First-principles data

Crystal & Functional & Remark & Bond dissociation energy at 0 K [eV] \\
\hline
dissociation of gaseous Rh(SiH$_{3}$) into Rh and SiH$_{3}$ & PBE0-D3(BJ)//ωB97X-D3(BJ) & not checked against measurements; a ground state's spin is unsure; an atom's spin-orbit lowering may be too small & 2.79 \\